Computed values

compound	case	functional	remark	O 1s BE shift (after adding the work function of the surface without adsorbates, reference: O attached to C in CO$_2$ vapor) [eV]
O-precovered Ru(0001) (0.25 ML, hcp sites, 2×2)	O atom (bonded to C, and to Ru of the surface) of intact adsorbed CO2, coverage 0.99 per nm²	RPBE ΔSCF on r2SCAN+rVV10 geometries	not checked against measurements	-2.09